Simulation summary

With r2SCAN+rVV10, we obtain for tetragonal Cr5V3(110) (P4/mmm) (4.0 Å film) a surface energy σ of 3.63 J/m^2.
With PET-OMAD-S (machine-learned potential), we obtain for cubic InCu2Hf(110) (Fm-3m) (8.9 Å film) a surface energy σ of 1.43 J/m^2.
Calculations on the (110) surface of TiRh8 (I4/mmm) (5.7 Å film) with PET-OMAD-S (machine-learned potential) yield a surface energy σ of 2.32 J/m^2.
Calculations on the (010) surface of BaRh2In5 (Immm) (19.5 Å film) with LDA (remark: doubtful: it includes the strain energy of another functional's geometry) yield a surface energy σ of 1.07 J/m^2.
Calculations on monoclinic Ga2FeY8(110) (C2/m) (14.3 Å film) with HSE06 (remark: doubtful: it includes the strain energy of another functional's geometry) yield a surface energy σ of 1.04 J/m^2.
With HISS, we obtain for the (001) surface of SrRhAs (P213) (6.5 Å film) (remark: doubtful: it includes the strain energy of another functional's geometry) a surface energy σ of 1.04 J/m^2.
Calculations on rhombohedral InScSe2(11-20) (R-3m) (3.9 Å film) with MS2 (remark: doubtful: it includes the strain energy of another functional's geometry) yield a surface energy σ of 0.42 J/m^2.
Calculations on cubic AlPdPtMg(110) (F-43m) (8.7 Å film) with HISS (remark: doubtful: it includes the strain energy of another functional's geometry) yield a surface energy σ of 1.23 J/m^2.
With PET-OMAD-S (machine-learned potential), we obtain for the (110) surface of Pb2CdSeTe2 (C2/m) (12.5 Å film) a surface energy σ of 0.26 J/m^2.
With r2SCAN, we obtain for the (001) surface of Ti5Ir6Zn (Immm) (12.3 Å film) a surface energy σ of 2.56 J/m^2.
With PBEsol, we obtain for orthorhombic VUC2(100) (Pnma) (11.0 Å film) a surface energy σ of 3.58 J/m^2.
With HSE06, we obtain for tetragonal LaCaS2(110) (P4/mmm) (17.2 Å film) (remark: doubtful: it includes the strain energy of another functional's geometry) a surface energy σ of 0.53 J/m^2.